DFT results

A neutral Ge antisite on the As site in La4GeAsS2 (space group P2/m) (pure-element reservoirs, 32-atom supercell) was studied in PBEsol, where its energy of formation equals 1.68 eV.

La2Ni4InGa3 (space group P-4m2) was studied in r²SCAN+rVV10+SOC, where its D(E) averaged from about 0.4 eV below to about 0.4 eV above E_F equals 0.728 states/eV per atom.

Within HSE06, a neutral Zn vacancy (site 2 of 2) in Cd5Zn2S7 (space group Cm) (pure-element reservoirs, 28-atom supercell) (remark: doubtful: it includes the strain energy of another functional's geometry) is found to have an energy of formation of 5.26 eV.

Within r2SCAN, CaLaAgSi3 (space group Fmmm) is found to have a lattice parameter a of 8.333 Å, a lattice constant b of 8.782 Å and a c lattice constant of 14.48 Å.

SnC5Si2 (space group I-4) was studied in r2SCAN, where its elastic stiffness coefficient c33 equals 414.2 GPa, its elastic stiffness coefficient c44 equals 223.5 GPa, its ν_H equals 0.177, its H_V (empirical estimate) equals 27.81 GPa, its polycrystalline longitudinal elastic wave velocity v_l equals 9.945 km/s and its S-wave velocity of the polycrystalline material equals 6.227 km/s.

Within r2SCAN, a (100)-oriented surface of ST12 germanium (hydrogen-terminated film, 8.9 Å thick) is found to have a surface energy referenced to the bulk and molecular H2 of 0.385 J/m2.

A (10-11)-oriented surface of tungsten dinitride (space group P6_422) (slab thickness = 11.9 Å) was studied in PBEsol, where its surface energy equals 1.67 J/m2.

A (100)-oriented surface of Ba2TiSe4 (space group I4/mmm) (slab thickness = 7.4 Å) was studied in PBEsol (remark: doubtful: the cell's symmetry or starting geometry may have kept it from a lower structure), where its VBM depth below vacuum equals 4.20 eV.

A neutral Al antisite on the vanadium site in V2Al3 (space group C2/m) (V-rich limit, 30-atom supercell) was studied in LDA (remark: doubtful: it includes the strain energy of another functional's geometry), where its energy of formation equals 0.89 eV.

A (110)-oriented surface of SrTl (space group Pm-3m) (slab thickness = 8.5 Å) was studied in r²SCAN+D3(BJ), where its D(E) averaged from about 0.2 eV below to about 0.2 eV above E_F equals 0.770 states/eV per atom.

A neutral Se antisite on the Te site (site 4 of 4) in TaWSe2Te2 (space group P3m1) (calculated in a cell of 36 atoms) was studied in HSE06, where its D(E) averaged from about 0.4 eV below to about 0.4 eV above E_F equals 0.332 states/eV per atom.

A neutral Ti vacancy in Ti2AlO (space group P6_3/mmc) (pure-element reservoirs, 32-atom supercell) was studied in SCAN+rVV10 (remark: doubtful: it includes the strain energy of another functional's geometry), where its energy of formation equals 2.15 eV.

Within r2SCAN, a neutral Mg vacancy in CaMg3Bi3 (space group R-3) (pure-element reservoirs, 28-atom supercell) (remark: doubtful: it includes the strain energy of another functional's geometry) is found to have an energy of formation of 1.46 eV.

A (100)-oriented surface of Ti2Co2Cu (space group P4/mbm) (slab thickness = 10.0 Å) was studied in vdW-DF-cx, where its D(E) averaged from about 0.2 eV below to about 0.2 eV above E_F equals 0.960 states/eV per atom.

A neutral P vacancy (next to 4 B) in Al2B4N3P3 (space group C222) (pure-element reservoirs, 48-atom supercell) was studied in r2SCAN, where its energy of formation equals 2.52 eV.

NbAu2Zn3 (space group P4/mmm) was studied in PBEsol (remark: without LO-TO splitting), where its highest optical phonon frequency at Γ equals 217 cm^-1.